{"formula": "product complex of the gas-phase reaction Hf(N(CH3)2)3Cp + cyclo[NHSiH2NHSiH2] → Hf(cyclo[NSiH2NHSiH2])(N(CH3)2)2Cp + HN(CH3)2", "case": "singlet; second reactant: a molecular model of a silazane ring of two Si; surface modeled: silicon nitride", "xc": "PBE0-D3(BJ)//ωB97X-D3(BJ)", "remark": "not checked against measurements; a structure keeps a stray imaginary mode", "ΔH(298 K) relative to separated reactants [kJ mol⁻¹]": -77.9}
{"formula": "product-side complex on the gas-phase ligand-exchange pathway from WF₆ + AlCl₃ to WClF₅ + AlCl₂F", "case": "2S+1 = 1", "xc": "PBE0-D3(BJ)//ωB97X-D3(BJ)", "remark": "not checked against measurements", "ΔH(298 K) relative to separated reactants [kJ mol⁻¹]": -39.2}
{"formula": "reactant complex of the gas-phase ligand exchange Ir(acac)(CO)2 + BCl3 → IrCl(CO)2 + BCl2OC(CH3)(CHC(CH3)(O))", "case": "singlet; acac: acetylacetonate", "xc": "PBE0-D3(BJ)//ωB97X-D3(BJ)", "remark": "not checked against measurements", "ΔH(298 K) relative to separated reactants [kJ mol⁻¹]": -8.3}
{"formula": "product complex of the gas-phase ligand exchange Hf(N(CH3)2)4 + AlH3 → HfH(N(CH3)2)3 + AlH2(N(CH3)2)", "case": "2S+1 = 1", "xc": "ωB97M-V//ωB97X-D3(BJ)", "remark": "not checked against measurements", "ΔH(298 K) relative to separated reactants [kJ mol⁻¹]": -179.0}
{"formula": "intermediate of the gas-phase ligand exchange Ru(Me-amd)2(CO)2 + AlH3 → RuH(Me-amd)(CO)2 + AlH2(Me-amd)", "case": "singlet, with both the old and the new bonds; Me-amd: N,N'-dimethylacetamidinate", "xc": "r2SCAN-D4//ωB97X-D3(BJ)", "remark": "not checked against measurements", "ΔH(298 K) relative to separated reactants [kJ mol⁻¹]": -217.0}
{"formula": "reactant complex of the gas-phase reaction HfCpCl3 + Si(NH2)3 → HfCpCl2 + SiCl(NH2)3", "case": "doublet; second reactant: a molecular model of a K centre, which is a threefold Si with an unpaired electron; surface modeled: silicon nitride", "xc": "r2SCAN-D4//ωB97X-D3(BJ)", "remark": "not checked against measurements; strong spin-orbit coupling is left out", "ΔH(298 K) relative to separated reactants [kJ mol⁻¹]": -102.2}
{"formula": "reactant complex of the gas-phase abstraction Pt(MeCp)(CH3)3 + Cl → Pt(MeCp)(CH2)(CH3)2 + HCl", "case": "S = 1/2", "xc": "r2SCAN-D4//ωB97X-D3(BJ)", "remark": "not checked against measurements", "ΔH(298 K) relative to separated reactants [kJ mol⁻¹]": -152.2}
{"formula": "encounter complex for gas-phase conversion of NbBr₅ and Al(CH₃)₂Cl into NbBr₄Cl and Al(CH₃)₂Br by ligand exchange", "case": "2S+1 = 1", "xc": "PBE0-D3(BJ)//ωB97X-D3(BJ)", "remark": "not checked against measurements", "ΔH(298 K) relative to separated reactants [kJ mol⁻¹]": -38.3}
{"formula": "pre-reactive complex for the silylation reaction Ta(CH₃)₃Cl₂ + Si₂H₆ → Ta(SiH₃)(CH₃)₃Cl + SiH₃Cl in the gas phase", "case": "2S+1 = 1", "xc": "PBE0-D3(BJ)//ωB97X-D3(BJ)", "remark": "not checked against measurements", "ΔH(298 K) relative to separated reactants [kJ mol⁻¹]": -9.3}
{"formula": "product complex of the gas-phase protolysis Ru(EtCp)(dmpd) + HI → Ru(EtCp)I + Hdmpd", "case": "singlet; Hdmpd: 2,4-dimethyl-1,3-pentadiene, dmpd: 2,4-dimethylpentadienyl", "xc": "ωB97M-V//ωB97X-D3(BJ)", "remark": "not checked against measurements", "ΔH(298 K) relative to separated reactants [kJ mol⁻¹]": -96.2}
{"formula": "encounter complex for gas-phase conversion of PtF₆ and BH₃ into PtHF₅ and BH₂F by ligand exchange", "case": "triplet spin state", "xc": "ωB97M-V//ωB97X-D3(BJ)", "remark": "not checked against measurements; strong spin-orbit coupling is left out", "ΔH(298 K) relative to separated reactants [kJ mol⁻¹]": -236.3}
{"formula": "RhCl(CO)₂···SiH₂Cl₂ precursor complex on the gas-phase oxidative-addition pathway to RhH(SiHCl₂)Cl(CO)₂", "case": "2S+1 = 1", "xc": "r2SCAN-D4//ωB97X-D3(BJ)", "remark": "not checked against measurements", "ΔH(298 K) relative to separated reactants [kJ mol⁻¹]": -70.7}
{"formula": "reactant complex of the gas-phase oxidative addition IrCp + SiH2Cl2 → IrH(SiHCl2)Cp", "case": "triplet spin state", "xc": "ωB97M-V//ωB97X-D3(BJ)", "remark": "not checked against measurements; strong spin-orbit coupling is left out", "ΔH(298 K) relative to separated reactants [kJ mol⁻¹]": -105.1}
{"formula": "intermediate in the gas-phase exchange of ligands between ScBr₃ and Al(CH₃)₃ to give Sc(CH₃)Br₂ and Al(CH₃)₂Br", "case": "singlet state, old and new bonds both present", "xc": "ωB97M-V//ωB97X-D3(BJ)", "remark": "not checked against measurements", "ΔH(298 K) relative to separated reactants [kJ mol⁻¹]": -138.7}
{"formula": "exit-channel complex of the gas-phase WCl₆ + CH₃ → WCl₅ + CH₃Cl abstraction", "case": "S = 1/2", "xc": "r2SCAN-D4//ωB97X-D3(BJ)", "remark": "not checked against measurements; strong spin-orbit coupling is left out", "ΔH(298 K) relative to separated reactants [kJ mol⁻¹]": -116.4}
{"formula": "intermediate in the gas-phase exchange of ligands between ScBr₃ and BH₃ to give ScHBr₂ and BH₂Br", "case": "singlet state, old and new bonds both present", "xc": "PBE0-D3(BJ)//ωB97X-D3(BJ)", "remark": "not checked against measurements", "ΔH(298 K) relative to separated reactants [kJ mol⁻¹]": -130.2}
{"formula": "reactant complex of the gas-phase reaction Al(CH3CH(CH3)O)(CH3)2 + Si(NH2)4 → Al(NHSi(NH2)3)(CH3)2 + CH3CH(CH3)OH", "case": "singlet; second reactant: a molecular model of an amino group; surface modeled: silicon nitride", "xc": "ωB97M-V//ωB97X-D3(BJ)", "remark": "not checked against measurements", "ΔH(298 K) relative to separated reactants [kJ mol⁻¹]": -116.4}
{"formula": "encounter complex for gas-phase conversion of InF₃ and SiH₂Cl₂ into InClF₂ and SiH₂ClF by ligand exchange", "case": "2S+1 = 1", "xc": "PW6B95-D3(BJ)//ωB97X-D3(BJ)", "remark": "not checked against measurements", "ΔH(298 K) relative to separated reactants [kJ mol⁻¹]": -58.4}
{"formula": "encounter complex of GaF₃ and SiCl₂ preceding the gas-phase insertion that yields Ga(SiCl₂F)F₂", "case": "2S+1 = 1", "xc": "ωB97M-V//ωB97X-D3(BJ)", "remark": "not checked against measurements", "ΔH(298 K) relative to separated reactants [kJ mol⁻¹]": -137.5}
{"formula": "reactant complex of the gas-phase ligand exchange Ru(EtCp)(dmpd) + AlH3 → RuH(dmpd) + AlH2(EtCp)", "case": "singlet; dmpd: 2,4-dimethylpentadienyl", "xc": "PW6B95-D3(BJ)//ωB97X-D3(BJ)", "remark": "not checked against measurements", "ΔH(298 K) relative to separated reactants [kJ mol⁻¹]": -90.8}
{"formula": "encounter complex of SiH₃N(CH₃)₂ and SiH₂ preceding the gas-phase insertion that yields CH₃N(CH₃)SiH₂SiH₃", "case": "2S+1 = 1", "xc": "r2SCAN-D4//ωB97X-D3(BJ)", "remark": "not checked against measurements", "ΔH(298 K) relative to separated reactants [kJ mol⁻¹]": -136.0}
{"formula": "exit-channel complex of the gas-phase MoO₂F₂ + SiH₃ → MoO₂F + SiH₃F abstraction", "case": "S = 1/2", "xc": "PBE0-D3(BJ)//ωB97X-D3(BJ)", "remark": "not checked against measurements", "ΔH(298 K) relative to separated reactants [kJ mol⁻¹]": -107.8}
{"formula": "intermediate in the gas-phase exchange of ligands between NiCl₂ and Al(CH₃)₃ to give Ni(CH₃)Cl and Al(CH₃)₂Cl", "case": "triplet spin state, new bonds formed and old bonds not yet broken", "xc": "ωB97M-V//ωB97X-D3(BJ) (ωB97X-V for some structures)", "remark": "not checked against measurements", "ΔH(298 K) relative to separated reactants [kJ mol⁻¹]": -141.3}
{"formula": "intermediate in the gas-phase exchange of ligands between TiI₄ and TiCl₄ to give TiClI₃ and TiCl₃I", "case": "singlet state, old and new bonds both present", "xc": "PBE0-D3(BJ)//ωB97X-D3(BJ)", "remark": "not checked against measurements", "ΔH(298 K) relative to separated reactants [kJ mol⁻¹]": 13.8}